Calculated properties

| crystal | space group | functional | maximum local magnetic moment [μ_B] | μ0M [T] | FM stabilisation energy against the most favourable competing order [meV per magnetic atom] |
|---|---|---|---|---|---|
| Cu2NiAlS4 | Pc | r2SCAN meta-GGA | 1.33 | 0.00 | -12 |